crystal & symmetry & case & theory & remark & magnetic moment [μB per atom] \\
\hline
orthorhombic FePd3Cu(001) surface & Cmcm & 7.7 Å thin film & DFT (r2SCAN) & - & 0.87 \\
MnB & Cmcm & (001) surface, 13.2 Å film & DFT (PBEsol) & - & 0.91 \\
tetragonal Co2Pt2NiAl(110) surface & P4mm & 7.6 Å thin film & HSE03 & - & 0.83 \\
rhombohedral CoPtNiAl & R3m & - & DFT (LDA) & - & 0.36 \\
monoclinic MgV2Cl6 & C2/m & - & r2SCAN+D3(BJ) & not the ground state & 0.67 \\
trigonal Ba2SrV3O9 & P-3m1 & - & r2SCAN+D3(BJ) & - & 0.20 \\
tetragonal LiFeCl4(100) surface & I-4 & 5.6 Å thin film & DFT (PBEsol) & - & 0.83 \\
rhombohedral MnFe2Ni & R-3m & - & HISS & - & 2.49 \\
triclinic MnAs2F12 & P-1 & - & DFT (r2SCAN) & - & 0.33 \\
cubic TiVRuSn & F-43m & - & DFT (LDA) & - & 0.70 \\
monoclinic Ti3MnO8 & Cm & - & r2SCAN+rVV10 & - & 0.25 \\
orthorhombic Ti2Cu3Al(100) surface & Cmmm & 4.1 Å thin film & DFT (r2SCAN) & - & 0.52 \\